## Al6NP4As (space group P3m1, no. 156)
MACE-MPA-0 (machine-learned potential) results
lowest optical phonon at the zone centre (negative if imaginary): 54.56 cm⁻¹

## CaCu2GeS2Te2 (space group P1, no. 1)
SevenNet-l3i5 (machine-learned potential) results
lowest optical phonon at the zone centre (negative if imaginary): 58.22 cm⁻¹

## AlInS3 (space group R3c, no. 161)
PBEsol results
lowest optical phonon at the zone centre (negative if imaginary): 85.29 cm⁻¹
mean electronic relative permittivity: 8.309
long-wavelength refractive index (mean over directions): 2.883

## TlNa2PTe4 (space group I-42m, no. 121)
PBEsol results
remark: doubtful: it relaxed to a cell whose proportions differ from the given one's by over 8%
lowest optical phonon at the zone centre (negative if imaginary): -37.51 cm⁻¹
mean electronic relative permittivity: 9.832
long-wavelength refractive index (mean over directions): 3.136

## PdAuGa2 (space group P4/mmm)
SevenNet-l3i5 (machine-learned potential) results
remark: doubtful: it relaxed to a cell whose proportions differ from the given one's by over 8%
lowest optical phonon at the zone centre (negative if imaginary): 23.77 cm⁻¹

## ordered Ta0.625Nb0.375 (space group Im-3m, no. 229)
PET-OMat-S (machine-learned potential) results
lowest optical phonon at the zone centre (negative if imaginary): 89.15 cm⁻¹

## PtS (space group P4_2/mmc, no. 131), biaxial ε∥ = +1.5%, (001) plane
LDA results
lowest optical phonon at the zone centre (negative if imaginary): 104.6 cm⁻¹

## MoY6O12 (space group R-3, no. 148)
PET-OMat-S (machine-learned potential) results
lowest optical phonon at the zone centre (negative if imaginary): 109.8 cm⁻¹